Simulation summary

bixbyite In2O3 (space group Ia-3), S on O's site, neutral, 1e20 defects/cm³ by r2SCAN + T-matrix and Boltzmann transport (remark: this method missed its lab check) → κ$_{lat}$ at 300 K with boundary scattering (L = 20 nm) 3.51 W/m-K, κ$_{lat}$ at 300 K with boundary scattering (L = 100 nm) 5.73 W/m-K, κ$_{lat}$ at 300 K with boundary scattering (L = 1000 nm) 9.62 W/m-K
C (space group Fd-3m), Ce on C's site, charge +2, no free-carrier scattering by PBEsol (partly with r2SCAN force constants) + T-matrix and Boltzmann transport (remark: the same calculation in r2SCAN missed its lab check on dopants that give free carriers; rough, as it's largely extrapolated to long waves; from a small supercell, whose images affect the defect strongly) → phonon heat conductivity for 1 × 10²¹ defects per cubic centimeter at 300 K 87.0 W/m-K
3C-SiC (space group F$\bar{4}$3m), Fe on the Si site ($\mathrm{Fe_{Si}}$), N$_{defect}$ = 1E+20 cm-3, zero defect charge by r2SCAN + T-matrix and Boltzmann transport (remark: this method missed its lab check; may not be converged in the phonon mesh) → LTC at 300 K with the defect modelled solely by its mass difference ΔM 323 W/m-K, lattice thermal conductivity at 300 K with defect scattering from force-constant changes only 415 W/m-K
ZnInGaO4 (space group R3m), B on Zn's site, ordered model, charge +1, no free-carrier scattering, averaged over directions by r2SCAN + T-matrix and Boltzmann transport (remark: this method missed its lab check on dopants that give free carriers; the defect's scattering is probably a little low; the real, disordered material conducts heat much less well) → lattice contribution to the thermal conductivity at 300 K with 1 × 10¹⁷ defects per cm³ 24.8 W/m-K, lattice thermal conductivity κ$_L$ (300 K, 1e18 defects/cm³) 24.7 W/m-K, k$_L$ (300 K, defect conc. 1e19 cm⁻³) 23.9 W/m-K, k$_{ph}$ (300 K, defect conc. 1e20 cm⁻³) 19.8 W/m-K, phonon heat conductivity for 1 × 10²¹ defects per cubic centimeter at 300 K 11.9 W/m-K